DFT results

ZnBiInS<sub>4</sub> (#74) was studied in DFT (PBEsol), where its volume equals 22.8 Å³ per atom. In<sub>2</sub>Ga<sub>2</sub>N<sub>3</sub>Sb (#160) was studied in PET-OMAD-S (machine-learned potential), where its bulk modulus equals 94 GPa. MoP<sub>2</sub> (#227) was studied in PBEsol+DMFT, where its largest lasting moment of a d shell in the paramagnet equals 0.114 μB, its largest instantaneous moment of a d shell equals 1.745 μB and its mass enhancement of the quasiparticles equals 1.072. CoAl7 (P2/m) was studied in MACE-MPA-0 (machine-learned potential) (remark: without LO-TO splitting), where its highest zone-center phonon equals 323 cm⁻¹. Within HSE06 hybrid DFT, KNaLi<sub>2</sub>Te<sub>2</sub> (#99) is found to have a calculated smallest direct gap of 2.810 eV. MgO (#225) (shear strain of +3% between the [001] and [110] directions) was studied in PBEsol+D3(BJ), where its energy relative to the unstrained cell equals 4.171 meV/atom and its shear stress equals 4.420 GPa. Within DFT (PBEsol), Ca<sub>2</sub>PdAu (#71) is found to have a volume of 21.9 Å³ per atom. Within r2SCAN meta-GGA, BaTiAs<sub>2</sub> (#194) (biaxially strained by +2.4% in the (0001) plane) is found to have a density of states within about 0.2 eV of the Fermi level of 0.260 states/eV per atom and a mean in-plane stress, positive in tension of 2.368 GPa.